formula, space group, theory, remark, result
"Ge (100)/BaSnO3 (110), lattice match 3", -, r²SCAN+rVV10 with HSE06 band edges, -, band offset VBM(Ge) − VBM(BaSnO3) 3.13 eV; band offset CBM(Ge) − CBM(BaSnO3) 1.22 eV
LaS (100) on a ZrOS (100) substrate, -, r²SCAN+rVV10, -, shortest distance across the interface 2.42 Å; dipole potential step across the interface -2.08 eV
"SrWO4 (001)/GaAs (110), lattice match 2", -, r²SCAN+rVV10 with HSE06 band edges, -, band offset VBM(SrWO4) − VBM(GaAs) -3.81 eV; band offset CBM(SrWO4) − CBM(GaAs) 0.838 eV
GaGeO3 (1 0 0) surface, P2_1/c, r²SCAN, -, surface energy σ 0.50 J/m²
TiO2 (112) (I4_1/amd)/Bi2Te3 (0001), -, r²SCAN+rVV10 with HSE06 band edges, -, band offset VBM(TiO2) − VBM(Bi2Te3) -2.94 eV; band offset CBM(TiO2) − CBM(Bi2Te3) 0.394 eV
"P63/mmc RhTe(10-11) on P63/mmc Ta2AlC(0001), fit 2", -, r²SCAN+rVV10, -, interface separation energy 3.49 J/m²; shortest distance across the interface 2.52 Å; work function of RhTe minus that of Ta2AlC -0.432 eV
"NaCl (100) on an InGaP2 (100) [zincblende (110)] substrate, lattice match 2", -, r²SCAN+rVV10, -, interface separation energy 0.365 J/m²; shortest distance across the interface 2.82 Å; dipole potential step across the interface -1.33 eV
AlGaAs2 (100) [zincblende (110)]/Pb3O4 (100), -, r²SCAN+rVV10 with HSE06 band edges, -, band offset VBM(AlGaAs2) − VBM(Pb3O4) 0.659 eV; band offset CBM(AlGaAs2) − CBM(Pb3O4) 0.667 eV
TiN (100) on a GaSb (100) substrate, -, r²SCAN+rVV10, this method failed a lab check: work of separation, interface separation energy 1.09 J/m²
Ba2MgWO6 (111) on a Ta3N5 (110) substrate, -, r²SCAN+rVV10, -, interface separation energy 1.48 J/m²; shortest distance across the interface 2.04 Å; dipole potential step across the interface -2.94 eV
tetragonal GeO2 (110)/InP (110), -, r²SCAN+rVV10 with HSE06 band edges, -, band offset VBM(GeO2) − VBM(InP) -1.98 eV; band offset CBM(GeO2) − CBM(InP) 0.389 eV
Sc2O3 (100)/SnTe (100), -, r²SCAN+rVV10 with HSE06 band edges, -, band offset VBM(Sc2O3) − VBM(SnTe) -3.76 eV; band offset CBM(Sc2O3) − CBM(SnTe) 1.67 eV